Simulation summary

Crystal	Symmetry	Method	Remark	E_mix (ref. LaAg₄In and LaAu₄In, both F4̄3m) [meV/atom]
InAu₂Ag₂La	Imm2	r2SCAN+D3(BJ)	doubtful: it includes the strain energy of another functional's geometry	-33.22